Computed values

compound; symmetry; case; functional; result
rhombohedral As1 Na1 Te2 Zr2(112̄0) slab; No. 166; film thickness 5.9 Å; r2SCAN+SOC; near-Fermi-level density of states (DOS, window half-width ≈ 0.2 eV) 0.350 states/eV per atom
orthorhombic Al1 C1 N1 O1 Ti4; No. 44; -; r2SCAN; "near-Fermi-level density of states (DOS, window half-width ≈ 0.4 eV) 0.302 states/eV per atom; ΔH_mix relative to Ti₄AlC₂O (P6̄m2) and Ti₄AlN₂O (P6̄m2) -26.91 meV per atom"
triclinic ordered SnSi₂.₅Ge₂.₅C; No. 1; neutral Ge-on-Si antisite (Ge_Si) (site 3 of 5), 28-atom supercell; r2SCAN; near-Fermi-level density of states (DOS, window half-width ≈ 0.4 eV) 0.102 states/eV per atom
orthorhombic B1 Ru1(010) slab; No. 71; film thickness 9.8 Å; r2SCAN; "mean distance to the closest neighbouring atom 1.935 Å; distance between the top and bottom atomic planes of the slab 8.931 Å; smallest interatomic separation 1.722 Å"
Ta8Pt; I4/mmm; (100) surface, 19.2 Å film; PBEsol; E_surf 3.40 J/m²
hexagonal Ag5 Cu1 Sr6 Zn6; No. 189; -; HSE12s; near-Fermi-level density of states (DOS, window half-width ≈ 0.4 eV) 0.560 states/eV per atom
monoclinic ordered AlAs₀.₆Sb₀.₄; No. 8; -; HSE06; mean atomic volume 25.3 A^3/atom
trigonal Bi2 Ge2 Se5; No. 164; 2D form, 1-layer slab; r2SCAN+rVV10; cleavage energy 0.29 J/m²
Zr5Ti2N7; R-3m; W substituting for Ti, 16.7% W; r2SCAN+SOC; near-Fermi-level density of states (DOS, window half-width ≈ 0.4 eV) 0.358 states/eV per atom
orthorhombic Mg4 Se5 Sn1; No. 44; -; PBEsol; conduction-band effective mass 0.69 m_e
hexagonal As2 Hf6 Mn1; No. 189; substitutional P on the As site (P_As), 1 out of 6; PBEsol; energy of substitution -0.44 eV
monoclinic Cd1 In4 S1 Sb4; No. 8; substitutional Ge on the Sb site (Ge_Sb) (site 4 of 4), 1 out of 12; r2SCAN; energy of substitution 1.10 eV
Rb2TeBr3ClI2; Cm; -; r2SCAN; "ρ 3.978 g/cc; mean distance to the closest neighbouring atom 2.906 Å; a 10.85 Å; length of lattice vector b 11.45 Å; c-axis length 7.747 Å; β (conventional cell) 134.1 °"
tetragonal Al2 Ni1 O4; No. 141; substitutional As on the Al site (As_Al), 1 out of 8; r2SCAN; "near-Fermi-level density of states (DOS, window half-width ≈ 0.4 eV) 0.236 states/eV per atom; spin polarisation in the vicinity of the Fermi level -87.09 %; net spin magnetisation per cell 7.999 μ_B; maximum local spin moment 1.668 μ_B"
monoclinic ordered Ga₀.₁₂₅Al₀.₈₇₅P₀.₈₇₅As₀.₁₂₅; No. 8; -; HSE06; "calculated widest DOS gap near the Fermi level EF 2.216 eV; calculated energy separation between the highest filled and lowest empty states 2.216 eV"
RuCo2Al; Fm-3m; -; r2SCAN; "near-Fermi-level density of states (DOS, window half-width ≈ 0.2 eV) 0.296 states/eV per atom; ⟨vF⟩ 6.841 10⁵ m/s; spin polarisation in the vicinity of the Fermi level 22.46 %; G_Hill 102.3 GPa; polycrystalline Young's modulus (Hill) 263.5 GPa; elastic modulus C11 285.4 GPa"